First-principles data

[PBEsol on HSE06 geometries] pseudomorphic Al₀.₂₅Ga₀.₇₅N/GaN(0001), interstitial H (charge +1; 5.0 Å into the GaN from the interface at the Ga face (0001) of GaN; nearest its centre are H at 0.0 Å, N at 1.0 Å and Ga at 1.9 Å) in a stack (remark: atoms' shifts narrowly missed their lab check; one small model of the interface; the alloy is an ordered stand-in): defect-induced N 1s BE shift in the initial-state approximation (one atom, 1.0 Å from the defect center) = 0.70 eV, defect-induced Ga 2p BE shift in the initial-state approximation (one atom, 1.9 Å from the defect center) = 1.20 eV, defect-induced Ga 2p BE shift without final-state effects (mean of 3 atoms 2.4 Å from the defect center) = 0.36 eV, defect-induced N 1s BE shift without final-state effects (mean of 3 atoms 2.7 Å from the defect center) = 0.54 eV, defect-induced N 1s BE shift without final-state effects (mean of 6 atoms 3.3 Å from the defect center) = 0.30 eV, defect-induced Ga 2p BE shift without final-state effects (mean of 2 atoms 3.4 Å from the defect center) = 0.33 eV
[PBEsol at r2SCAN's lattice] aluminum nitride, Be–Ti complex (Be_Al–Ti_Al), Cs geometry, charge q = +1: ⟨d(Be–N)⟩ over 2 N neighbors of the defect Be = 1.711 angstrom
[r2SCAN molecular dynamics] fluorinated rutile GeO2(110), with 5.6 terminal F and 5.6 bridging F per nm², recoil ejection of F from the surface, kick along the outward normal to the F atom, which has 1 F-Ge bond to the surface and is outermost, 1.07 nm² cell at 0 K, one trajectory after a recoil of 5.418 eV: force on F at 7.73 fs (positive back toward the surface) = 4.11 eV/Å, force on F at 17.91 fs (positive back toward the surface) = 2.84 eV/Å, force on F at 32.6 fs (positive back toward the surface) = 1.09 eV/Å, force on F at 50.59 fs (positive back toward the surface) = 0.49 eV/Å, force on F at 74.58 fs (positive back toward the surface) = 0.14 eV/Å
[HSE] Hf-site Ga near the a-HfO₂/a-InGaZn₄O₇ interface, d = 1.2 Å from interface 2 into a-HfO₂, local coordination 6 × O (remark: one site in one model; a metastable level; involves a charge at which the stack's own anions bond to each other; this method missed its lab check): thermodynamic charge-state transition energy (+1/0) measured from the valence band top of amorphous InGaZn₄O₇ = 1.54 eV, separation between the amorphous InGaZn₄O₇ conduction-band edge and the +1/0 trap level, E_C − E_t = 0.93 eV, thermodynamic charge-state transition energy (+1/0) measured from the valence band top of amorphous HfO₂ = 1.52 eV, separation between the amorphous HfO₂ conduction-band edge and the +1/0 trap level, E_C − E_t = 4.03 eV
[r²SCAN] rutile GeO₂ (P42/mnm) with Mo/(Mo+Ge) = 6.25% (2.2×10²¹ cm⁻³), periodic neutral impurities, r2SCAN lattice of the undoped host, spin-orbit coupling neglected (remark: not checked against measurements): computed mean energy of the second-lowest majority-spin in-gap impurity band relative to the VBM = 2.05 eV, computed minimum energy of the second-lowest majority-spin defect band within the gap, measured from the valence-band edge = 1.97 eV, computed upper edge of the second-lowest majority-spin in-gap impurity band relative to the VBM = 2.12 eV, filling of the second-lowest majority-spin impurity band in the gap = 100 %, Mo character of the second-lowest majority-spin impurity band in the band gap = 69 %, projected weight on the molybdenum dopant's neighbours of the second-lowest majority-spin impurity band in the band gap = 21 %
[r2SCAN+rVV10 with HSE06 band edges] arsenic selenide in C2/m, H at an interstitial site, growth conditions chosen to minimise the dopant's formation energy, H chemical potential -0.71 eV referenced to the element (remark: a lower state may be missing; not checked against measurements): defect formation energy at the valence band maximum (q = 0) = 1.62 eV
[r2SCAN+rVV10//rev-vdW-DF2] cyclopentadiene adsorbed on Rh(100) (remark: the same calculation in rev-vdW-DF2 missed its lab check): energy of adsorption (negative = exothermic) = -3.05 eV, formation energy (reference species: CH₄(g), H₂(g)) = 3.71 eV
[PBEsol ΔSCF on r2SCAN+rVV10 geometries] bare w-ZnO(101̄0), F atom (bonded to 3 Zn of the surface) of reacted MoF6 (split into F5MoO (with O from the slab, on Zn) and F (on Zn)), θ = 0.75 nm⁻² (remark: not checked against measurements; other products may be lower): F 1s binding energy minus that of F bonded to Mo in gaseous MoF₆ = -2.87 eV
[HSE] monoclinic zirconium dioxide, vanadium replacing Zr, lowest formation energy configuration for each q (remark: the supercell may bias an open shell's anisotropy; not checked against measurements): lowest eigenvalue of the elastic dipole tensor in charge state -1, with the Fermi level at the VBM (positive for lattice expansion) = -7.3 eV, intermediate principal double-force moment of the defect (elastic dipole, positive = expansive), charge -1, Fermi level at the top of the valence band = -6.8 eV, largest principal elastic dipole component, q = -1, Fermi level referenced to and set at the VBM (positive sign for lattice dilation) = -1.8 eV
[r²SCAN] carbon in Fd3̄m, carbon interstitial at the 30° Shockley partial, Burgers vector 1/6⟨112⟩, line along ⟨110⟩, glide plane (111), core structure: glide set, with its core atoms paired along the line, one defect per 10.1 Å of line (remark: this method missed its lab check in Si): defect–dislocation interaction energy at defect charge q = 0, with attraction counted as positive = 4.72 eV, defect–dislocation interaction energy at defect charge q = +1, with attraction counted as positive = 4.40 eV, defect–dislocation interaction energy at defect charge q = -1, with attraction counted as positive = 5.34 eV
[harmonic transition-state theory on rev-vdW-DF2] Ir(CH₂CHCH₂)(CO)₃(a) → Ir(CH₂CCH₂)(CO)₃(a) + H(a) on the Ir(111) surface with a preadsorbed oxygen density of 7.4 atoms/nm², A = 1.61 nm² (remark: this method missed its lab check on clean surfaces' barriers; the barrier may be far too high, as the path may not begin at the reactant's lowest pose; may be too fast, as any rise to the separated fragments isn't counted): decadic logarithm of the reactive sticking coefficient at 300 °C in the absence of blocking by the layer = 0.0
[optB86b-vdW on r2SCAN geometries] tungsten carbide in P6̄m2, interstitial Os diffusion (remark: not checked against measurements): E_m in the (001) plane = 0.81 eV, upper bound on the barrier to 3D long-range migration, E_m = 3.78 eV, solution energy at the highest saddle point, relative to bulk Os = 12.61 eV
[HSE] InAlP2 in P-4m2, Mo on Al's site, with the pure elements as reservoirs (remark: a hybrid suits this metal reservoir poorly; not checked against measurements): defect formation enthalpy with the Fermi energy at midgap = 2.91 eV, ground-state defect charge for E_F − E_V = E_g/2 = 0.00 e, defect formation energy at the valence band maximum (q = +1) = 1.77 eV, defect formation energy at the valence band maximum (q = 0) = 2.91 eV, defect formation energy at the valence band maximum (q = -1) = 4.62 eV
[r2SCAN on r2SCAN+rVV10 geometries] bare Pt(111), C atom (in C5O5W; bonded to O and W, and to Pt of the surface; one of 3 alike) of the adsorbed product of the step W(CO)6 → W(CO)5* + CO*, coverage 0.94 per nm² (remark: the program warned about the relaxation's electronic state; the product may have lower forms): ground-state QTAIM charge of C = 0.80 e, QTAIM charge of C in the presence of the core hole, including the hole's charge = 0.16 e, Bader electrons gained by the adsorbate upon core-hole creation (overestimates the charge transfer) = 0.99, max–min spread in initial-state C 1s chemical shifts among like atoms = 0.20 eV
[PBEsol ΔSCF on HSE06 geometries] SiO₂/4H-SiC stack with (0001) and (000-1) interfaces, C atom (bonded to 4 Si at 1.79 to 1.86 Å; 2.8 Å from the defect's centre; 1.6 Å into the 4H-SiC from the interface at the Si face (0001) of 4H-SiC) at interstitial H (charge 0; spin moment 1 μB; 1.2 Å into the amorphous SiO2 from the interface at the Si face (0001) of 4H-SiC) in a stack (remark: atoms' shifts narrowly missed their lab check; one small model of the interface; the mean of any spin-split line): C 1s core-level shift relative to the same atom in the defect-free structure = 0.60 eV
[r2SCAN-D4//ωB97X-D3(BJ)] reactant complex of the gas-phase abstraction W((CH3)3CN)2(N(CH3)2)2 + H → W((CH3)3CN)2(CH3NCH2)(N(CH3)2) + H2, S = 1/2 (remark: not checked against measurements): enthalpy minus the summed enthalpies of the isolated reactants, all at 298 K = -58.0 kJ/mol
[B3LYP-D4/C-PCM] third transition state in the aqueous cleavage of the Si-C bond of Si(OH)F2-CH3 (a cluster model of a low-k organosilicate) by F⁻ with NH4⁺, 3 further explicit waters, etchant at 1 mol/L, its parts already together, associative path; at this point: 2 H transfers: Si-C bond distance (bond to the leaving group) = 1.928 angstrom, modulus of the imaginary frequency ω_i = 290 cm^-1
[ωB97M-V with measured sublimation enthalpies] reaction Co(EtCp)2(g) + 28 N2O(g) → Co(s) + 14 CO2(g) + 9 H2(g) + 28 N2(g) (remark: this method missed its lab check): Δ_rH(298 K) = -83.78 eV
[r2SCAN with HSE06 band edges] YAG (YAG) in Ia3̄d, Ca replacing Al, site 16a, first shell 6 × O at 1.92 Å on average, μ_i = μ_i(elemental) (remark: not converged with the cell's size; not checked against measurements): defect formation enthalpy with the Fermi energy at midgap = 2.27 eV, ground-state defect charge for E_F − E_V = E_g/2 = -1 e
[RPBE//rev-vdW-DF2] SiH₂I₂/NiSi₂(111) (Si termination, CH₂CHCH₂ precoverage 5.2 nm⁻²), A = 1.15 nm² (remark: the same calculation in rev-vdW-DF2 missed its lab check on clean surfaces; the surface itself rearranges; the layer has a lower arrangement that the search missed; the search may have missed a lower arrangement of the layer): energy of adsorption (negative = exothermic) = 0.25 eV, coverage-induced change in adsorption energy from the clean surface (positive if weaker) = -0.01 eV
[r²SCAN] V_O close to the interface in SiO₂/Si(001) model 3, 2.0 Å into the amorphous SiO2 from interface 1, total charge 0, reaction: Si-Si + H2O → Si-OH + H-Si (remark: one path at one site in one model; not checked against measurements): forward activation energy = 1.02 eV, reverse barrier = 2.20 eV, ΔE = E_final − E_initial = -1.18 eV
[rev-vdW-DF2] CH₃CH₂CH₂C* on Al/Cu-terminated η2-CuAl(001), Miller indices in the b < c < a setting (remark: this method missed its lab check): formation energy (reference species: CH₄(g), H₂(g)) = 3.23 eV
[PBEsol ΔSCF on r2SCAN geometries] TiN(001)/a-Ta₂O₅/TiN(001) (+5.2 O/nm²), N atom (bonded to 4 Ti at 2.08 to 2.17 Å and 1 Al at 2.09 Å; bonded to the added Al; in the electrode's outer plane) at Al on Ti's site (0.3 Å outside the electrode's outer plane) in a stack (remark: atoms' shifts narrowly missed their lab check; one small model of the interface): N 1s core-level shift relative to the same atom in the defect-free structure = -0.17 eV, N 1s chemical shift due to initial-state effects, relative to the same atom in the defect-free system = -0.22 eV, N 1s ΔBE, final-state part (with defect minus without, same atom) = 0.05 eV
[collision-limit rate theory on PW6B95-D3(BJ)//ωB97X-D3(BJ)] Hf(OH)₂F₂ + H₂O → Hf(OH)₃F + HF (gas-phase protonolysis) (remark: the same calculation in ωB97M-V missed its lab check on rates; no saddle was found, and the real rate may be far lower): log10 rate constant (upper bound, cm3 molecule-1 s-1, 100 °C, high-P limit) = -16.2, log10 rate constant (upper bound, cm3 molecule-1 s-1, 200 °C, high-P limit) = -14.7, log10 rate constant (upper bound, cm3 molecule-1 s-1, 300 °C, high-P limit) = -13.6, log10 rate constant (upper bound, cm3 molecule-1 s-1, 400 °C, high-P limit) = -12.9